Within r2SCAN, YRu$_3$Te$_3$O$_{18}$ in R32, no. 155 (remark: the magnetic order is undecided) is found to have a net magnetic moment of 0.12 μB/atom.
PtTi$_2$Te$_4$ in C2/m, no. 12 was studied in r²SCAN+rVV10, where its net magnetic moment equals 0.00 μB/atom.
Within r²SCAN+rVV10, Hg$_3$As$_4$O$_{12}$I$_2$ in P$\bar{1}$, no. 2 is found to have a net magnetic moment of 0.00 μB/atom.
Mg$_2$HgO$_3$ in C2/m, no. 12 was studied in r²SCAN+rVV10, where its net magnetic moment equals 0.00 μB/atom.
Within r2SCAN, ScRu$_3$Au in Pmma, no. 51 is found to have a net magnetic moment of 0.00 μB/atom.
ordered In$_{0.5}$Al$_{0.5}$Bi in Pna2$_1$, no. 33 was studied in r²SCAN+rVV10, where its net magnetic moment equals 0.00 μB/atom.
Within r2SCAN, BaZn$_4$O$_5$ in Pmn2$_1$, no. 31 is found to have a net magnetic moment of 0.00 μB/atom.
Zr3TaRu4B8 in Pm was studied in r2SCAN, where its net magnetic moment equals 0.00 μB/atom.
RuWO$_4$ in P2$_1$2$_1$2, no. 18 was studied in r²SCAN+U, where its net magnetic moment equals 0.00 μB/atom.
Within r2SCAN, GdRuO4 in Pc is found to have a net magnetic moment of 0.00 μB/atom.
Ca$_2$Fe$_2$TaN$_5$ in P2$_1$, no. 4 was studied in r2SCAN, where its net magnetic moment equals 0.00 μB/atom.
Mg$_2$MnSnO$_6$ in P$\bar{3}$1c, no. 163 was studied in r²SCAN+U+rVV10, where its net magnetic moment equals 0.00 μB/atom.
SrZnAl$_2$S$_5$ in P2$_1$2$_1$2$_1$, no. 19 was studied in r2SCAN, where its net magnetic moment equals 0.00 μB/atom.
NiW$_2$O$_7$ in P2/c, no. 13 was studied in r²SCAN+U+rVV10, where its net magnetic moment equals 0.00 μB/atom.
Within r²SCAN+rVV10, Rb$_2$HgP in R$\bar{3}$m, no. 166 is found to have a net magnetic moment of 0.00 μB/atom.
Ta$_3$Si in Cmcm, no. 63 was studied in r2SCAN, where its net magnetic moment equals 0.00 μB/atom.